Calculated properties

Q: What does DFT (r2SCAN) give for Li$_2$MgSnTe$_4$ [I-42m, no. 121]?
A: The mass density is 4.23 g/cm³, the decomposition energy (negative if stable) is -6 meV atom⁻¹ and the E$_{coh}$ per atom is 2.94 eV per atom.